Simulation summary

| formula | symmetry | system | theory | remark | formation energy E_f [eV] |
|---|---|---|---|---|---|
| trigonal Au₃In₄Sn₂ intermetallic | P3̄m1 | neutral Sn self-interstitial (Snᵢ), pure-element reservoirs, 36-atom supercell | HSE06 | doubtful: it includes the strain energy of another functional's geometry | 2.02 |